Simulation summary

With ωB97M-V//ωB97X-D3(BJ), we obtain for the gas-phase dissociative ionization e⁻ + SiMe2F2 → SiMe2F⁺ + F + 2 e⁻ (remark: not checked against measurements) an Eth (thermochemical, 0 K) of 13.65 eV.

Calculations on the reaction SiH2(g) → SiH2* (addition to dangling bonds; the Si atom bridges the two sites) at two neighbouring atoms of a step's edge (bare C and bare C) on otherwise hydrogen-terminated 4H-SiC(0001) surface with steps one bilayer high (slab model with a 2.62 nm² lateral cell) with r²SCAN+rVV10 yield a smaller of the two new silicon–carbon bond lengths in the product structure of 1.98 Å and a d(Si–C) in the product (longer of the two new bonds) of 1.98 Å.

Calculations on *CH3CH(CH3)NCCH2 → *CH3C(CH3)NCCH2 + *H on NiSi2(111) (Si-terminated) with harmonic transition-state theory on optB88-vdW//rev-vdW-DF2 (remark: the same calculation in rev-vdW-DF2 missed its lab check on barriers) yield a log10(kf/s⁻¹) at 200 °C of 4.5, a log10(kf/s⁻¹) at 300 °C of 6.0, a log10(kf/s⁻¹) at 400 °C of 7.0, a log10 of the backward rate constant in site⁻¹ s⁻¹ at 300 °C and unit coverages of 8.5 and a reactive sticking coefficient at 300 °C (log10) of 0.0.

Calculations on the intrinsic fault in the (111) stacking of a random fcc Ir0.667Ru0.333 alloy (unsegregated) with DFT (r2SCAN) (remark: rough) yield a rigid-body expansion along the fault-plane normal of -0.03 Å.